Simulation summary

tetragonal SrIr4P3 (P4/mmm) / DFT-r2SCAN / shear modulus: 63.9 GPa / elastic modulus (E): 167 GPa / Poisson's coefficient ν: 0.30 / ρ: 11.6 g/cm³ / B: 125 GPa / universal anisotropy index A^U: 2.8
tetragonal ScVGe (I4/mmm) / DFT-r2SCAN / shear modulus: 58.9 GPa / elastic modulus (E): 147 GPa / Poisson's coefficient ν: 0.25 / ρ: 5.26 g/cm³ / B: 95.8 GPa / universal anisotropy index A^U: 1.7
Zr2CS MAX phase (P63/mmc) / DFT-r2SCAN / shear modulus: 119 GPa / elastic modulus (E): 290 GPa / Poisson's coefficient ν: 0.22 / ρ: 6.06 g/cm³ / B: 173 GPa / universal anisotropy index A^U: 0.09; vs experimental value: density = 6.2 g/cm³, bulk modulus = 186 GPa (MAX phase)
monoclinic BaSc2Ge3O10 (P2_1/m) / DFT-r2SCAN / shear modulus: 46.8 GPa / elastic modulus (E): 120 GPa / Poisson's coefficient ν: 0.29 / ρ: 4.73 g/cm³ / B: 88.3 GPa / universal anisotropy index A^U: 0.87
Zn2MnO3 (Cc) / r²SCAN+U / shear modulus: 34.4 GPa / elastic modulus (E): 95.4 GPa / Poisson's coefficient ν: 0.39 / ρ: 5.26 g/cm³ / B: 139 GPa / universal anisotropy index A^U: 1.9
rhombohedral Bi6WO12 (R-3) / DFT-r2SCAN / shear modulus: 28.0 GPa / elastic modulus (E): 73.8 GPa / Poisson's coefficient ν: 0.32 / ρ: 9.19 g/cm³ / B: 65.1 GPa / universal anisotropy index A^U: 3.3
monoclinic Rh5Pt7 (C2/m) / DFT-r2SCAN / shear modulus: 100 GPa / elastic modulus (E): 264 GPa / Poisson's coefficient ν: 0.32 / ρ: 17.7 g/cm³ / B: 242 GPa / universal anisotropy index A^U: 0.36
monoclinic V2NiGe (P2_1/m) / DFT-r2SCAN / shear modulus: 85.4 GPa / elastic modulus (E): 218 GPa / Poisson's coefficient ν: 0.28 / ρ: 7.61 g/cm³ / B: 163 GPa / universal anisotropy index A^U: 0.26
HfTi2Al (Cmcm) / DFT-r2SCAN / shear modulus: 59.9 GPa / elastic modulus (E): 152 GPa / Poisson's coefficient ν: 0.27 / ρ: 6.99 g/cm³ / B: 110 GPa / universal anisotropy index A^U: 0.43
orthorhombic GdPd2Ga (Pnma) / DFT-r2SCAN / shear modulus: 34.4 GPa / elastic modulus (E): 93.7 GPa / Poisson's coefficient ν: 0.36 / ρ: 9.88 g/cm³ / B: 114 GPa / universal anisotropy index A^U: 0.45
hexagonal HfPdIn (P-62m) / DFT-r2SCAN / shear modulus: 58.1 GPa / elastic modulus (E): 153 GPa / Poisson's coefficient ν: 0.32 / ρ: 11.6 g/cm³ / B: 139 GPa / universal anisotropy index A^U: 1.1
monoclinic Ag2BiZnF8 (P2/m) / DFT-r2SCAN / shear modulus: 16.3 GPa / elastic modulus (E): 42.4 GPa / Poisson's coefficient ν: 0.30 / ρ: 6.30 g/cm³ / B: 17.3 GPa / universal anisotropy index A^U: 6.7
MgCu6Zn6 (Immm) / DFT-r2SCAN / shear modulus: 49.9 GPa / elastic modulus (E): 131 GPa / Poisson's coefficient ν: 0.31 / ρ: 7.55 g/cm³ / B: 114 GPa / universal anisotropy index A^U: 0.39
tetragonal Rh2ZnB2 (I4/mmm) / DFT-r2SCAN / shear modulus: 103 GPa / elastic modulus (E): 265 GPa / Poisson's coefficient ν: 0.29 / ρ: 8.95 g/cm³ / B: 214 GPa / universal anisotropy index A^U: 0.21
monoclinic PtIrS4 (C2/m) / r²SCAN+rVV10 / shear modulus: 44.9 GPa / elastic modulus (E): 112 GPa / Poisson's coefficient ν: 0.25 / ρ: 8.19 g/cm³ / B: 59.6 GPa / universal anisotropy index A^U: 2.1
YScCu2Si2 (P-3m1) / DFT-r2SCAN / shear modulus: 66.1 GPa / elastic modulus (E): 164 GPa / Poisson's coefficient ν: 0.24 / ρ: 5.12 g/cm³ / B: 98.4 GPa / universal anisotropy index A^U: 0.85
triclinic SrFeF6 (P-1) / r²SCAN+U / shear modulus: 14.8 GPa / elastic modulus (E): 38.0 GPa / Poisson's coefficient ν: 0.29 / ρ: 4.24 g/cm³ / B: 9.8 GPa / universal anisotropy index A^U: 29
cubic Ba3Fe2O5Br2 (I2_13) / r²SCAN+U / shear modulus: 23.4 GPa / elastic modulus (E): 62.8 GPa / Poisson's coefficient ν: 0.35 / ρ: 4.93 g/cm³ / B: 67.6 GPa / universal anisotropy index A^U: 0.39
tetragonal Ti5B2Sb (I4/mcm) / DFT-r2SCAN / shear modulus: 73.7 GPa / elastic modulus (E): 188 GPa / Poisson's coefficient ν: 0.28 / ρ: 5.44 g/cm³ / B: 139 GPa / universal anisotropy index A^U: 0.24
Hf5S8 (R-3m) / DFT-r2SCAN / shear modulus: 53.4 GPa / elastic modulus (E): 132 GPa / Poisson's coefficient ν: 0.23 / ρ: 7.20 g/cm³ / B: 81.8 GPa / universal anisotropy index A^U: 0.53
Ir2Al8Ge (C2/m) / DFT-r2SCAN / shear modulus: 80.4 GPa / elastic modulus (E): 201 GPa / Poisson's coefficient ν: 0.25 / ρ: 6.54 g/cm³ / B: 134 GPa / universal anisotropy index A^U: 0.21
tetragonal MnRuRh6 (P4/mmm) / DFT-r2SCAN / shear modulus: 151 GPa / elastic modulus (E): 379 GPa / Poisson's coefficient ν: 0.25 / ρ: 11.7 g/cm³ / B: 255 GPa / universal anisotropy index A^U: 0.43
rhombohedral CaLaTe2 (R-3m) / r²SCAN+rVV10 / shear modulus: 27.3 GPa / elastic modulus (E): 69.4 GPa / Poisson's coefficient ν: 0.27 / ρ: 5.52 g/cm³ / B: 50.1 GPa / universal anisotropy index A^U: 2.1
monoclinic Ca2NiAsO6 (P2_1/m) / r²SCAN+U / shear modulus: 79.3 GPa / elastic modulus (E): 203 GPa / Poisson's coefficient ν: 0.28 / ρ: 4.88 g/cm³ / B: 154 GPa / universal anisotropy index A^U: 0.53